First-principles data

amorphous phase of InGaZnO4 (270 K/ps quench), O atom (bonded to 3 In and 1 Ga; 2.69 Å from the defect) at interstitial H (charge -1; as H on metal; nearest metals Ga at 1.7 Å, Zn at 1.8 Å, Zn at 2.6 Å, In at 3.0 Å and Ga at 3.1 Å); LAK on r2SCAN geometries (remark: such values missed their lab check; a learned potential made the glass; usually not the lowest form at this charge); nuclear quadrupole coupling constant C_Q of ¹⁷O 2.53 MHz